C_N near the SiO2/GaN polar-face interfaces, 3.9 Å deep in GaN, interface 1, Ga-face (0001) GaN/SiO2 by HISS (remark: one site in one model; the same calculation in HSE06 missed its lab check) => defect transition level (+1/0) above E_V of GaN 0.41 eV, defect transition level (0/-1) above E_V of GaN 1.18 eV